Calculated properties

Formula & Case & Method & Remark & Result \\
\hline
Mn segregant at the Σ11 (332)[1-10] STGB in fcc Cu & substituting on the most open Cu site, one solute atom per 1.20 nm² & r2SCAN meta-GGA & this method missed its lab check & energy of the segregated solute minus that of the solute on a substitutional site in bulk Cu -0.25 eV \\
Ta at the Cu(111)/β-Si3N4(0001) coincidence interface & one solute atom per 0.50 nm², matched at 9:1 surface cells, rotated by 0°, Si3N4 strained by -0.3% and -0.3% & r2SCAN meta-GGA & not checked against measurements; an idealized interface, with no sites tried inside the Si3N4 & segregation energy at the most stable site, relative to a substitutional site in bulk Cu (negative = favorable segregation) -0.67 eV \\
Si segregant at the N-terminated Cu(111)/TiN(111) coincidence interface & substituting on the most open Cu site, one solute atom per 0.66 nm², matched at 4:3 surface cells, rotated by 30°, TiN strained by -2.4% and -2.4% & r2SCAN meta-GGA & not checked against measurements; an idealized interface, with no sites tried inside the TiN & energy of the segregated solute minus that of the solute on a substitutional site in bulk Cu 0.08 eV \\
Ag at the coincidence interface of Cu(111) with bcc Ta(110) & substituting on the most compressed Cu site, one solute atom per 0.78 nm², matched at 14:10 surface cells, rotated by 10.2°, Ta strained by 3.1% and -2.7% & r2SCAN meta-GGA & not checked against measurements; an idealized interface, with no sites tried inside the Ta & energy of the segregated solute minus that of the solute on a substitutional site in bulk Cu 0.10 eV \\